rev-vdW-DF2 predicts that the band of the bend of CH bonded to two C and Pt (the 7th highest in wavenumber of 7 such; 2 modes per cell) at the reacting site after the step Pt(MeCp)Me3 → Pt(MeCp)Me2* + Me* on Ru(0001) + 1/4 ML O (hcp hollows, 2×2) (1.0 nm² supercell) (remark: not checked against measurements; the product may have lower forms) has an infrared band strength per cell for out-of-plane polarisation of 7.9 km/mol.
GGA-PBEsol gives the band of the antisymmetric deformation of CH3 bonded to Si (6 modes per cell) at the reacting site before the step O-SiMe3* + ZnEt2 → O-ZnEt* + SiMe3Et (earlier: SiMe3(NMe2) binds at O-H and loses NMe2 as HNMe2) on SiO2(101) (α-cristobalite, 4.9 single silanols/nm²) (1.6 nm² supercell) (remark: not checked against measurements) an infrared band strength per cell for out-of-plane polarisation of 11 km/mol.
GGA-PBEsol gives the band of the C-C stretch of C bonded to three C and Ru (mixed with the antisymmetric deformation of CH3 bonded to C; one mode per cell) at the reacting site after the step Ru(dmbd)(CO)3 → Ru(dmbd)(CO)2* + CO (dmbd = 2,3-dimethylbutadiene) on β-Si3N4(0001) with NH2 and NH coverages of 6.0 and 6.0 nm⁻² (1.5 nm² supercell) (remark: not checked against measurements; the product may have lower forms) an infrared band strength per cell for out-of-plane polarisation of 0.1 km/mol.
r2SCAN+rVV10 predicts that the band of the antisymmetric Mo-N stretch of NH bonded to two Mo and N (mixed with the skeletal bend at NH bonded to two Mo and N; Mo-N stretch of NH2 bonded to Mo and N; one mode per cell) at the reacting site after the step N2H4 → NHNH2* + H* (N2H4 dissociates at a bond to H) on Mo(110) with no preadsorbed species (1.1 nm² supercell) (remark: not checked against measurements; the product may have lower forms) has an infrared band strength per cell for out-of-plane polarisation of 0.1 km/mol.
GGA-PBEsol predicts that the band of the Si-H stretch of SiH bonded to four Si (one mode per cell) at the reacting site before the step H* + H* → H2(g) (at an adatom and the nearest rest atom (Si-H and Ge-H)) on otherwise clean Si(111)-2×2 with adatoms (1.5 nm² supercell) (remark: not checked against measurements) has an infrared band strength per cell for out-of-plane polarisation of 55 km/mol.
GGA-PBEsol predicts that the band of the bend of IrH bonded to 9 Ir (the higher in wavenumber of 2 such; one mode per cell) at the reacting site before the step Br* + H* → HBr (earlier: HBr dissociates at a bond to H) on Ir(111) with no preadsorbed species (1.0 nm² supercell) (remark: not checked against measurements) has an infrared band strength per cell for out-of-plane polarisation of 0.2 km/mol.
rev-vdW-DF2 gives the band of the O-H stretch of hydrogen-bonded OH bonded to two Hf (one mode per cell) at the reacting site after the step O-H* + SiH3(NSi2H6) → O-SiH3* + disilazane on hydroxylated monoclinic HfO2(-111), with 2.3 terminal OH and 2.3 bridging OH per nm² (1.3 nm² cell) (remark: not checked against measurements; the product may have lower forms) an infrared band strength per cell for out-of-plane polarisation of 28 km/mol.
GGA-PBEsol gives the band of the bend of OH bonded to Ga and In (the highest in wavenumber of 4 such; one mode per cell) at the reacting site after the step O-H* + O-WF5* → (O)2WF4* + HF (earlier: WF6 binds at O-H and loses F as HF) on amorphous InGaZnO4 with 6.9 OH per nm² (1.2 nm² cell) (remark: not checked against measurements; one small patch, and a learned potential made the glass; the product may have lower forms) an infrared band strength per cell for out-of-plane polarisation of 3.7 km/mol.
GGA-PBEsol predicts that the band of the symmetric Hf-O stretch of O bonded to two Al and Hf (mixed with the Al-O stretch of O bonded to two Al and Hf; skeletal bend at Al bonded to six O; one mode per cell) at the reacting site after the step O-H* + O-Hf(OH)3* → (O)2Hf(OH)2* + H2O (earlier: HfCl4 binds at O-H and loses Cl as HCl, then H2O replaces the grafted group's Cl with OH, releasing HCl (three times)) on hydroxylated alpha-Al2O3 (0001) carrying 15.3 × 10¹⁴ bridging OH/cm² (1.4 nm² supercell) (remark: not checked against measurements; the product may have lower forms; rough, from few k-points) has an infrared intensity per cell, sum of the two in-plane polarizations of 180 km/mol.
r2SCAN+rVV10 gives the band of the skeletal bend at C bonded to Co, O and three Rh (mixed with the antisymmetric Co-C stretch of CH bonded to two C and Co; antisymmetric Rh-C stretch of C bonded to Co, O and three Rh; one mode per cell) at the reacting site after the step CoCp(CO)2 → Co(C5H5)(CO)* + CO* on Rh(111) with no preadsorbed species (1.0 nm² supercell) (remark: not checked against measurements; the product may have lower forms) an infrared band strength per cell for out-of-plane polarisation of 0.0 km/mol.